When technetium mononitride in P63/mmc, hexagonal (+2.4% isotropic strain within the (0001) plane) is calculated with PBE, the density of states within about 0.2 eV of the Fermi level is 0.706 states/eV per atom, the mean Fermi velocity is 5.183 10⁵ m/s, the energy relative to the unstrained cell is 12.60 meV/atom and the mean in-plane stress, positive in tension is 9.794 GPa.

We ran LDA on SnMoSe4 in P-6m2 and found that its density of states within about 0.2 eV of the Fermi level is 0.322 states/eV per atom.

When PtPdSi2 in Pmn21, orthorhombic (ε = -4.5% along [100], all other strain components zero) is calculated with LDA, the density of states within about 0.2 eV of the Fermi level is 0.273 states/eV per atom.

When HfTi2NbN4 in P2/m, monoclinic is calculated with PW91, the density of states within about 0.2 eV of the Fermi level is 0.435 states/eV per atom.

We ran r2SCAN+rVV10 on VPtS2Se2 in C2/m, monoclinic (+3% strain applied along the [001] axis) and found that its density of states within about 0.2 eV of the Fermi level is 0.378 states/eV per atom, its spin polarisation near the Fermi level is 54.16 % and its largest spin moment on one atom is 1.474 μB.

When CaMgHfGe2 in Cmmm, orthorhombic ((001) in-plane biaxial strain of +2%, no out-of-plane cell relaxation) is calculated with r2SCAN, the density of states within about 0.2 eV of the Fermi level is 0.241 states/eV per atom.

When L10 NiZn (+2% isotropic strain within the (001) plane) is calculated with PBE, the density of states within about 0.2 eV of the Fermi level is 0.341 states/eV per atom, the mean Fermi velocity is 6.646 10⁵ m/s, the energy relative to the unstrained cell is 1.967 meV/atom and the mean in-plane stress, positive in tension is 1.361 GPa.

When SrCaNb2O6 in P4/mmm, tetragonal is calculated with PW91, the density of states within about 0.2 eV of the Fermi level is 0.258 states/eV per atom.